## adsorbate-free m-ZrO₂(001), etch step SOCl2(g) → Cl (on 2 Zr) + SOCl (on 1 O and 2 Zr), with the surface's Zr-O parted (SOCl2 breaking its S-Cl bond), surface unit cell of 1.07 nm²
r²SCAN+rVV10 results
remark: not checked against measurements; the surface is metastable, as it has a lower form
adsorption energy before reaction (negative if bound): -1.38 eV
reaction energy (from the separated reactants to the product): -3.37 eV

## hydrogen at a Σ3 (112)[11̄0] symmetrical tilt grain boundary in face-centered cubic aluminum, solute coverage 1.28 atoms/nm²
GGA-PBEsol results
remark: the same calculation in r2SCAN missed its lab check
segregation energy from its most stable site in bulk Al (negative if bound) (most stable site): -0.25 eV

## c-silicon, Al_{Si}-S_{Si} pair, total magnetic moment 0 μB for q = +1 and 1 μB for q = 0
r²SCAN results
remark: this method missed its lab check
transition level above valence band (+1/0): 0.59 eV
transition level below conduction band (+1/0): 0.18 eV

## C (Fd-3m), Co on C's site, charge -2, spin 3/2, about Td symmetry
DD-PBE0 on HSE06 geometries results
net spin on all the C atoms: 1.09 electrons
net spin on all the Co atoms: 1.91 electrons